## Na3Np2SbTe6 (No. 12)
r2SCAN+rVV10 results
atomic volume: 32 Å3/atom

## C14H8Cl5O3PS (No. 2)
r2SCAN+rVV10 results
atomic volume: 14 Å3/atom

## Dy3Ge3Ru2 (No. 63)
DFT (r2SCAN) results
atomic volume: 20 Å3/atom

## Na3Np2S6Sc (No. 12)
DFT (r2SCAN) results
atomic volume: 23 Å3/atom